We ran HSE06 on an Au-on-Sn substitution (Au_Sn) in rutile stannic oxide (remark: spin-orbit coupling matters here, and is left out; less sure for a partly filled d or f shell; a lower state may be missing; the host's gap may be too narrow) and found that its (+1/0) donor level above the valence band is 1.87 eV, its (+1/0) donor level below the conduction band is 0.99 eV, its (0/−1) acceptor level above the valence band is 2.57 eV and its (0/−1) acceptor level below the conduction band is 0.30 eV.

We ran r2SCAN+rVV10 on ZrO2:Gd (6.25 cat%) in the monoclinic P21/c phase with compensating V_O on 1.56% of sites (in-plane cell vectors of the polar phase's (111) plane scaled by +2% biaxial strain, own orientation of lowest energy, one special quasi-random Zr30Gd2O63 cell) and found that its ECN of Gd is 6.8, its average bond length lav of Gd is 2.297 Å, its ECN of Zr is 6.6, its average bond length lav of Zr is 2.137 Å, its ECN of O is 3.3 and its average bond length lav of O is 2.140 Å.

When interstitially incorporated Ag in amorphous TaB2 (seeded in the largest open-volume sites and relaxed, site-averaged) is calculated with PBEsol on r2SCAN geometries (remark: not checked against measurements; a learned potential made the glass), the solution energy with bulk silver as the reference state is 2.51 eV.

We ran RPBE ΔSCF on r2SCAN+rVV10 geometries on a surface Ru atom (bonded to 9 Ru, and to Cl of the adsorbate; level with the adsorbate-free surface's top heavy atom; one of 5 alike) beside the adsorbed product of the step TaCl5 → TaCl4* + Cl* on pristine Ru(0001) (surface coverage 0.99 nm⁻²) (remark: its lab check passed, but had no case like this; the product may have lower forms) and found that its EB(Ru 3d5/2) (EF = 0, calibrated to one experimental line) is 279.75 eV and its Ru 3d5/2 core-level shift with respect to the substrate line is -0.25 eV.

When gaseous AgCl(PMe3) (name: chloro(trimethylphosphine)silver) is calculated with binary-encounter-Bethe (BEB) theory on Hartree-Fock orbitals with an ωB97M-V threshold (remark: not checked against measurements; Hartree-Fock's electronic state may differ from DFT's), the total electron-impact ionization cross section at 70 eV is 20.1 Å², the total electron-impact ionization cross section at 100 eV is 19.5 Å², the total electron-impact ionization cross section at 200 eV is 15.6 Å², the total electron-impact ionization cross section at 500 eV is 9.24 Å² and the total electron-impact ionization cross section at 1000 eV is 5.63 Å².

We ran r2SCAN+rVV10 on B4 ZnO with 6.25 uncompensated O vacancies per 100 O sites (Zn48O45 supercell, cell relaxed to zero stress, no domain walls) and found that its clamped-ion contribution to the piezoelectric constant e33 is -0.69 C/m2, its e33 − e33^(0), with e33^(0) the clamped-ion term is 1.90 C/m2 and its elastic constant C33 without internal-strain relaxation is 307 GPa.

We ran r2SCAN+rVV10 on NH2/NH-bearing a-Si3N4 + 5.2 HF(ads)/nm² in a rearranged geometry (lateral cell area of 1.16 nm²) (remark: a rebuilt layer, which a real surface needn't reach; one patch of a glass that a learned potential made) and found that its mean QTAIM (Bader) atomic charge in the starting surface, surface Si subsequently bonded to 1 added F is 3.21 e, its final-state mean Bader charge of surface silicon bonded to 1 added F is 3.25 e, its initial mean bond distance to back-bonded N neighbors, intact bonds, for surface Si that takes up 1 added F is 1.721 Å and its final mean length of surviving Si–N back bonds at surface Si coordinated by 1 added F is 1.722 Å.

When chlorine trapped by the nitrogen vacancy in titanium mononitride (TiN) (space group Fm-3m) (Cl adjacent to 6 Ti and 12 N) is calculated with RPBE on rescaled r2SCAN geometries (remark: not checked against measurements; the small cell strains the interstitial, raising its energy), the vacancy trapping energy of interstitial chlorine neglecting zero-point energy (positive when trapping is favorable) is 6.25 eV and the Eb(Cl–vacancy) for interstitial Cl (positive = bound, incl. r²SCAN ZPE) is 6.25 eV.

We ran PBEsol on interstitial Cl in Cu (space group Fm-3m) (remark: not checked against measurements; may not be converged with the cell's size) and found that its defect formation energy relative to the lowest-energy Cl site is 2.47 eV.

When the CH3NCH adsorbate on the Si termination of TiSi(210) (axis convention b < c < a) is calculated with optB88-vdW//rev-vdW-DF2 (remark: the same calculation in rev-vdW-DF2 missed its lab check), the formation energy relative to CH4(g), NH3(g) and H2(g) is 1.82 eV.

When an O atom (bonded to 1 In, 1 Ga and 1 Zn; 3.94 Å from the defect) at interstitial H (charge +1; as a hydroxyl; nearest metals Ga at 2.3 Å, Zn at 2.5 Å, In at 2.6 Å, Ga at 2.8 Å and Zn at 3.4 Å) in low-density a-InGaZnO4 model with ρ = 5.24 g·cm⁻³ is calculated with r2SCAN (remark: not checked against measurements; a learned potential made the glass; includes a lasting rearrangement of the glass; without the cell's charged background, about 0.2 eV higher per unit of positive charge; with the core hole its sign may differ), the initial-state ΔBE(O 1s) vs. the O mean in the defect-free film is 0.17 eV and the O 1s binding energy shift in the initial-state approximation, relative to the same atom without the defect is 0.23 eV.

When the Si vacancy on Si-terminated CuAl2-type Ta2Si(211) (top atoms shifted to the lowest form found in the cut's own cell) is calculated with RPBE (remark: not checked against measurements; this form of the face wouldn't be stable in equilibrium), the effective formation energy E_f,eff at T = 300 °C, referenced to the stoichiometric bulk is 0.34 eV.

When tetragonal (P42/nmc) Hf0.5Zr0.5O2 with Mg on 6.25% of the cation sites and compensating vacancies on 3.12% of the O sites (clamped to the polar phase's (001) plane at -2% biaxial strain, in its own lowest orientation, one quasi-random Hf15Zr15Mg2O62 cell) is calculated with PBEsol (remark: not checked against measurements; the tetragonal cell is distorted, and is tetragonal only on average), the shortest pseudocubic lattice parameter is 4.939 Å, the middle pseudocubic lattice parameter is 5.110 Å and the longest pseudocubic axis is 5.162 Å.

We ran PBEsol on polar orthorhombic (Pca21) ZrO2 with Al on 3.12% of the cation sites, Sc on 3.12% of the cation sites and compensating vacancies on 1.56% of the O sites (stress-free, one quasi-random Zr30AlScO63 cell, single domain, axis 1 the long one and 3 along the polarization as counted from fluorite) (remark: not checked against measurements) and found that its elastic stiffness coefficient c44 (Voigt notation) is 64 GPa, its elastic stiffness coefficient c55 (Voigt notation) is 65 GPa and its elastic stiffness coefficient c66 (Voigt notation) is 102 GPa.

We ran DD-r2SCAN on Fe on Si's site in diamond cubic Si (space group Fd-3m) (net spin 4 μB at charge 0 and 5 μB at charge -1) (remark: the spin is unsure; such values missed their lab check) and found that its photon energy of vertical emission on electron capture at charge 0, if radiative is 0.62 eV, its E_abs for electron photoemission to the conduction band from q = -1 (vertical) is 0.79 eV, its vertical emission energy for radiative hole capture at charge state -1 is 0.36 eV and its vertical optical transition energy for hole ionization at q = 0 is 0.52 eV.

We ran ωB97M-V/C-PCM//B3LYP-D4 on the aqueous reaction H2O2 + SiHF(OH)2 → H2O + SiF(OH)3 (undissociated molecules at 1 mol/L in pure water, no explicit solvent) (remark: checked against only a few measurements) and found that its Gibbs free energy change for the reaction at 25 °C is -441.8 kJ/mol.